Computed values

r²SCAN+SOC run on Sr2CaGa2Ge2 (space group No. 71), (010) facet, 9.2 Å slab finished: electronic DOS in a window of about ±0.2 eV centered on the Fermi energy = 0.498 states/eV per atom
BEEF-vdW run on Zr3AlN (space group No. 63), (110) facet, 12.8 Å slab finished: electronic DOS in a window of about ±0.2 eV centered on the Fermi energy = 0.798 states/eV per atom
HSE06 run on NiTi (space group No. 62), (001) facet, 10.1 Å slab finished: electronic DOS in a window of about ±0.2 eV centered on the Fermi energy = 0.618 states/eV per atom
PBEsol run on MgIn6Sn2 (space group No. 164) (remark: doubtful) finished: electronic DOS in a window of about ±0.2 eV centered on the Fermi energy = 0.407 states/eV per atom
LDA+SOC run on Ru2CoCuAl4 (space group No. 99) finished: electronic DOS in a window of about ±0.2 eV centered on the Fermi energy = 0.532 states/eV per atom, largest single-site spin moment (m_max) = 0.028 μB
r2SCAN run on Ca2Pd2Au3 (space group No. 12), (001) facet, 12.8 Å slab finished: electronic DOS in a window of about ±0.2 eV centered on the Fermi energy = 0.344 states/eV per atom
vdW-DF-cx run on CaAg4Zn2 (space group No. 139), (100) facet, 10.4 Å slab (remark: doubtful) finished: electronic DOS in a window of about ±0.2 eV centered on the Fermi energy = 0.427 states/eV per atom
r2SCAN run on Zr6AuAg (space group No. 139), (100) facet, 9.0 Å slab finished: electronic DOS in a window of about ±0.2 eV centered on the Fermi energy = 1.195 states/eV per atom
PBEsol run on V2CoNi2Si4 (space group No. 156), (11-20) facet, 3.8 Å slab finished: electronic DOS in a window of about ±0.2 eV centered on the Fermi energy = 0.788 states/eV per atom, spin polarization ratio near the Fermi energy = 22.44 %, largest single-site spin moment (m_max) = 1.745 μB
HSE06 run on Y2SiS (space group No. 141), (100) facet, 11.2 Å slab finished: electronic DOS in a window of about ±0.2 eV centered on the Fermi energy = 0.124 states/eV per atom
vdW-DF3-opt1 run on ordered LaP0.2As0.8 (space group No. 71) finished: electronic DOS in a window of about ±0.2 eV centered on the Fermi energy = 0.095 states/eV per atom
PBEsol run on Au3Ag2 (space group No. 83), (110) facet, 18.0 Å slab finished: electronic DOS in a window of about ±0.2 eV centered on the Fermi energy = 0.260 states/eV per atom
r2SCAN run on Ta5Nb4Pd (space group P4/mmm), (101) surface, 12.8 Å film finished: electronic DOS in a window of about ±0.2 eV centered on the Fermi energy = 0.946 states/eV per atom
PBEsol run on HfTi4C2N3 (space group No. 12), (001) facet, 9.7 Å slab finished: electronic DOS in a window of about ±0.2 eV centered on the Fermi energy = 0.381 states/eV per atom
HISS run on Ba2Ag3In6 (space group No. 189), (10-10) facet, 14.9 Å slab finished: electronic DOS in a window of about ±0.2 eV centered on the Fermi energy = 0.293 states/eV per atom
HSE06 run on Mn2TiS4 (space group No. 12), (110) facet, 9.4 Å slab finished: electronic DOS in a window of about ±0.2 eV centered on the Fermi energy = 0.198 states/eV per atom, spin polarization ratio near the Fermi energy = 98.78 %, largest single-site spin moment (m_max) = 4.104 μB
r2SCAN run on Sr4Mg5La (space group No. 123), (110) facet, 11.5 Å slab finished: electronic DOS in a window of about ±0.2 eV centered on the Fermi energy = 1.050 states/eV per atom
r²SCAN+SOC run on Hf2RhAu3 (space group P4mm) finished: electronic DOS in a window of about ±0.2 eV centered on the Fermi energy = 0.420 states/eV per atom
LDA run on MnGaGe (space group No. 139) finished: electronic DOS in a window of about ±0.2 eV centered on the Fermi energy = 0.538 states/eV per atom, spin polarization ratio near the Fermi energy = 17.46 %, largest single-site spin moment (m_max) = 2.631 μB; vs measured: MnGaGe (Cu2Sb type, P4/nmm): ordered moment = 1.66 μB (for Mn, M(I) site)
PBEsol run on MgScCuZn (space group No. 216), (110) facet, 9.0 Å slab (remark: doubtful) finished: electronic DOS in a window of about ±0.2 eV centered on the Fermi energy = 0.549 states/eV per atom
LDA run on TaNbC (space group No. 156), (11-20) facet, 4.7 Å slab finished: electronic DOS in a window of about ±0.2 eV centered on the Fermi energy = 0.877 states/eV per atom
HSEsol+SOC run on Sc3Sb2S (space group P-3m1), (11-20) surface, 7.8 Å film finished: electronic DOS in a window of about ±0.2 eV centered on the Fermi energy = 0.340 states/eV per atom
vdW-DF-C09 run on Zr4ZnIn (space group No. 12), (110) facet, 14.5 Å slab finished: electronic DOS in a window of about ±0.2 eV centered on the Fermi energy = 0.787 states/eV per atom
HSE06 run on Hf3ZnO (space group Cmcm), (110) surface, 9.6 Å film finished: electronic DOS in a window of about ±0.2 eV centered on the Fermi energy = 0.626 states/eV per atom
LDA run on Ru2IrSi3 (space group No. 123) finished: electronic DOS in a window of about ±0.2 eV centered on the Fermi energy = 0.514 states/eV per atom
LDA run on MgScZr (space group I4mm), (100) surface, 8.0 Å film finished: electronic DOS in a window of about ±0.2 eV centered on the Fermi energy = 1.180 states/eV per atom
TM run on Ba2Pt (space group No. 166), (11-20) facet, 9.0 Å slab finished: electronic DOS in a window of about ±0.2 eV centered on the Fermi energy = 0.646 states/eV per atom
SOGGA run on HfTaNiSi2 (space group No. 12), (010) facet, 3.8 Å slab finished: electronic DOS in a window of about ±0.2 eV centered on the Fermi energy = 0.579 states/eV per atom
PBEsol run on MnCo5Ga2 (space group No. 139), (100) facet, 8.0 Å slab finished: electronic DOS in a window of about ±0.2 eV centered on the Fermi energy = 0.889 states/eV per atom, spin polarization ratio near the Fermi energy = -30.63 %, largest single-site spin moment (m_max) = 3.419 μB
BLYP run on Y2Zn2Al (space group No. 127) finished: electronic DOS in a window of about ±0.2 eV centered on the Fermi energy = 0.904 states/eV per atom
vdW-DF3-opt2 run on Zr4Zn2S (space group No. 12), (100) facet, 13.3 Å slab finished: electronic DOS in a window of about ±0.2 eV centered on the Fermi energy = 1.180 states/eV per atom
HISS run on La3In2Ga2 (space group No. 12) finished: electronic DOS in a window of about ±0.2 eV centered on the Fermi energy = 0.598 states/eV per atom